Calculated properties

gaseous RhCp(vtms)⁺, doublet, cation of: (cyclopentadienyl)(vinyltrimethylsilane)rhodium; ωB97X-D3(BJ); shortest center-to-ligand Rh-C distance: 2.120 angstrom; max. central atom-ligand distance d(Rh-C): 2.235 angstrom; Cp-Rh-vtms angle: 134 degrees